{"formula": "Rh at the Σ19 (116) symmetric tilt grain boundary about [1-10] in bcc Mo", "case": "area per solute atom of 0.61 nm²", "xc": "PBEsol", "remark": "the same calculation in r2SCAN missed its lab check", "E_seg,min (from a bulk Mo substitutional site, negative if bound) [eV]": -1.57}